AgCuAl2Se4 [I-42m], Zn substituting for Al, 25% Zn by hybrid DFT (HSE06) -> calculated widest gap near the Fermi level 1.638 eV, calculated gap between filled and empty levels 0.000 eV
Al2AsSb [Pmm2] by DFT (r2SCAN) -> calculated widest gap near the Fermi level 0.940 eV, calculated gap between filled and empty levels 0.940 eV
Hg2Zn4STe5 [Cm], neutral mercury on the zinc site (Hg_Zn) (site 4 of 4), supercell of 36 atoms by hybrid DFT (HSE06) -> calculated widest gap near the Fermi level 1.024 eV, calculated gap between filled and empty levels 1.024 eV
KRhTe2 [R-3m] by HISS -> calculated widest gap near the Fermi level 1.243 eV, calculated gap between filled and empty levels 1.243 eV